First-principles data

Y3CdN (space group Pm-3m) by r²SCAN+rVV10 -> net magnetic moment μ 0.00 μB per atom
K2LiCu2S3 (potassium lithium copper sulfide) (space group Amm2, #38) by DFT-r2SCAN -> net magnetic moment μ 0.00 μB per atom